Calculated properties

Compound  Space group  System  Functional  Result
Mg2SnSiN4  I-4, #82  +3% biaxial strain in the (001) plane  DFT-PBEsol  unit-cell parameter a 4.852 angstrom; lattice parameter c 8.399 angstrom; theoretical density 4.222 g/cm3; average nearest-neighbor distance ⟨d_NN⟩ 1.895 angstrom; smallest first-neighbour distance of silicon 1.770 angstrom; longest Si–X distance (X = first-shell neighbor) 1.770 angstrom
Zn3InGaO6  R3m, #160  +3% uniaxial strain along [0001]  PET-MAD-S 1.6 (machine-learned potential)  strain energy E_s 6.421 meV per atom; tension-positive uniaxial stress 5.878 GPa